Calculated properties

The band of the rock of CH3 bonded to C (the 3rd highest in wavenumber of 5 such; one mode per cell) at the reacting site after the step O-HfCl3* + tBuOH → O-HfCl2(OtBu)* + HCl (earlier: HfCl4 binds at O-H and loses Cl as HCl) on α-cristobalite SiO2(101) surface with 4.9 single silanol groups per nm² (1.6 nm² supercell) was studied in PBEsol (remark: not checked against measurements; the product may have lower forms; rough, from few k-points), where its infrared intensity (per cell, summed over both in-plane directions) equals 2.0 km/mol.